Computed values

| Crystal | Space group | Case | Functional | Remark | Result |
|---|---|---|---|---|---|
| tetragonal RhTi2 | I4/mmm | - | r2SCAN with spin–orbit coupling | not checked against measurements | resistivity–mean free path product for transport along a, constant-λ approximation 12.9 ×10⁻¹⁶ Ω m²; c-axis ρ₀λ figure of merit in the constant-mean-free-path approximation 22.2 ×10⁻¹⁶ Ω m²; product of bulk resistivity and electron mean free path, averaged over current directions, with constant mean free path 15.0 ×10⁻¹⁶ Ω m² |
| WC-type NbN | P-6m2 | r2SCAN structure | LAK | - | resistivity–mean free path product for transport along a, constant-λ approximation 117 ×10⁻¹⁶ Ω m²; c-axis ρ₀λ figure of merit in the constant-mean-free-path approximation 188 ×10⁻¹⁶ Ω m²; resistivity times electron mean free path (same λ for all states, from the directional mean of the conductivity) 134 ×10⁻¹⁶ Ω m² |
| Heusler SnNi2Li | - | - | TASK | not checked against measurements; the lattice has imaginary phonons at 295 K in one or more functionals | ρ₀ × λ, isotropic constant electron mean free path 7.33 ×10⁻¹⁶ Ω m² |
| tetragonal Ag2SrSi2 | I4/mmm | - | DFT (PBEsol) | not checked against measurements | resistivity–mean free path product for transport along a, constant-λ approximation 16.9 ×10⁻¹⁶ Ω m²; c-axis ρ₀λ figure of merit in the constant-mean-free-path approximation 12.4 ×10⁻¹⁶ Ω m²; product of bulk resistivity and electron mean free path, averaged over current directions, with constant mean free path 15.1 ×10⁻¹⁶ Ω m² |
| hexagonal Sn3Zr5S | P63/mcm | r2SCAN structure | LAK | - | resistivity–mean free path product for transport along a, constant-λ approximation 44.4 ×10⁻¹⁶ Ω m²; c-axis ρ₀λ figure of merit in the constant-mean-free-path approximation 18.8 ×10⁻¹⁶ Ω m²; resistivity times electron mean free path (same λ for all states, from the directional mean of the conductivity) 30.5 ×10⁻¹⁶ Ω m² |
| Ni5Ga3 | Cmmm | with the a axis shorter than b | r2SCAN with spin–orbit coupling | not checked against measurements | resistivity–mean free path product for transport along a, constant-λ approximation 11.1 ×10⁻¹⁶ Ω m²; resistivity–mean free path product for transport along b, constant-λ approximation 16.5 ×10⁻¹⁶ Ω m²; c-axis ρ₀λ figure of merit in the constant-mean-free-path approximation 12.6 ×10⁻¹⁶ Ω m²; product of bulk resistivity and electron mean free path, averaged over current directions, with constant mean free path 13.0 ×10⁻¹⁶ Ω m² |
| Sc3TlB | Pm-3m | r2SCAN structure | r2SCAN meta-GGA | - | ρ₀ × λ, isotropic constant electron mean free path 19.0 ×10⁻¹⁶ Ω m² |
| tetragonal CdCu2Ca5 | I4/mcm | r2SCAN structure | r2SCAN with spin–orbit coupling | - | resistivity–mean free path product for transport along a, constant-λ approximation 19.6 ×10⁻¹⁶ Ω m²; c-axis ρ₀λ figure of merit in the constant-mean-free-path approximation 26.1 ×10⁻¹⁶ Ω m²; resistivity times electron mean free path (same λ for all states, from the directional mean of the conductivity) 21.4 ×10⁻¹⁶ Ω m² |
| LaCoAl4 | Pmma | r2SCAN structure, axes b < c < a | LAK | - | resistivity–mean free path product for transport along a, constant-λ approximation 68.3 ×10⁻¹⁶ Ω m²; resistivity–mean free path product for transport along b, constant-λ approximation 91.1 ×10⁻¹⁶ Ω m²; c-axis ρ₀λ figure of merit in the constant-mean-free-path approximation 62.4 ×10⁻¹⁶ Ω m²; resistivity times electron mean free path (same λ for all states, from the directional mean of the conductivity) 72.0 ×10⁻¹⁶ Ω m² |
| ScAuAl | P-62c | r2SCAN structure | HSE06 hybrid DFT | - | resistivity–mean free path product for transport along a, constant-λ approximation 41.3 ×10⁻¹⁶ Ω m²; c-axis ρ₀λ figure of merit in the constant-mean-free-path approximation 17.9 ×10⁻¹⁶ Ω m²; resistivity times electron mean free path (same λ for all states, from the directional mean of the conductivity) 28.7 ×10⁻¹⁶ Ω m² |
| cubic Pb3La4 | I-43d | r2SCAN structure | DFT (PBEsol) | its Fermi surface is small, so slight doping could change this greatly; it has a gap, or nearly one, in some functional, so may be no metal | ρ₀ × λ, isotropic constant electron mean free path 438 ×10⁻¹⁶ Ω m² |
| rhombohedral Al4Zr2C5 | R-3m | r2SCAN structure | LAK | - | resistivity–mean free path product for transport along a, constant-λ approximation 33.4 ×10⁻¹⁶ Ω m²; c-axis ρ₀λ figure of merit in the constant-mean-free-path approximation 112 ×10⁻¹⁶ Ω m²; resistivity times electron mean free path (same λ for all states, from the directional mean of the conductivity) 43.6 ×10⁻¹⁶ Ω m² |
| hexagonal La2B3Br | P-6m2 | r2SCAN structure | LAK | - | resistivity–mean free path product for transport along a, constant-λ approximation 42.0 ×10⁻¹⁶ Ω m²; c-axis ρ₀λ figure of merit in the constant-mean-free-path approximation 45.0 ×10⁻¹⁶ Ω m²; resistivity times electron mean free path (same λ for all states, from the directional mean of the conductivity) 42.9 ×10⁻¹⁶ Ω m² |
| monoclinic Mo3Y2Si4 | P21/c | r2SCAN structure, axes c < a < b | LAK | - | resistivity times electron mean free path (same λ for all states, from the directional mean of the conductivity) 57.5 ×10⁻¹⁶ Ω m² |
| rhombohedral Zn7Nb6 | R-3m | r2SCAN structure | HSE06 hybrid DFT | - | resistivity–mean free path product for transport along a, constant-λ approximation 42.1 ×10⁻¹⁶ Ω m²; c-axis ρ₀λ figure of merit in the constant-mean-free-path approximation 24.2 ×10⁻¹⁶ Ω m²; resistivity times electron mean free path (same λ for all states, from the directional mean of the conductivity) 33.8 ×10⁻¹⁶ Ω m² |
| B2 BeCu | - | - | LAK | not checked against measurements | ρ₀ × λ, isotropic constant electron mean free path 6.35 ×10⁻¹⁶ Ω m² |